Compound, Space group, Case, Method, Result
tetragonal BiMgSbO6, P42nm, (100) slab, r²SCAN, surface energy σ 1.28 J/m²
monoclinic K3SrCaY3Mn4O16, P21, -, r²SCAN, highest magnetic moment on any atom 2.35 Bohr magnetons; net magnetization 0.00 T; energy of the lowest non-ferromagnetic order relative to the ferromagnetic state -1.5 meV per magnetic atom
KMnSiO2F4, P-1, -, r²SCAN+U, formation energy per atom -2.96 eV per atom
Be2TiN2, P63/mmc, -, r²SCAN, bulk modulus B 246 GPa